Simulation summary

With PBEsol, we obtain for CoNiSe2 (P-3m1) (P = 2.5 GPa) a density of states within about 0.2 eV of the Fermi level of 0.831 states/eV per atom and a mean Fermi velocity of 3.322 10⁵ m/s.

Calculations on Pb2CuO3 (Immm) with AM05 yield a density of states within about 0.2 eV of the Fermi level of 0.145 states/eV per atom.

With revTPSS, we obtain for CoCu (P3m1) (at the lattice parameters of CoAl) a density of states within about 0.2 eV of the Fermi level of 0.640 states/eV per atom, a mean Fermi velocity of 4.104 10⁵ m/s, a spin polarisation near the Fermi level of -50.33 % and a largest spin moment on one atom of 1.773 μB.

Calculations on BaPbSn2Se6 (P4/mmm) with PBE yield a density of states within about 0.2 eV of the Fermi level of 0.409 states/eV per atom.

With PBEsol, we obtain for Ga3NPAs (P3m1) (at the lattice parameters of Al3NPAs) a density of states within about 0.2 eV of the Fermi level of 0.086 states/eV per atom.

With revPBE, we obtain for Hf2WMoN4 (C2/m) a density of states within about 0.2 eV of the Fermi level of 0.250 states/eV per atom.

With PBE, we obtain for MoSi2-type TaNi2 a density of states within about 0.2 eV of the Fermi level of 0.434 states/eV per atom and a mean Fermi velocity of 4.207 10⁵ m/s.

With PBE, we obtain for WHfSSe3 (P3m1) a density of states within about 0.2 eV of the Fermi level of 0.155 states/eV per atom.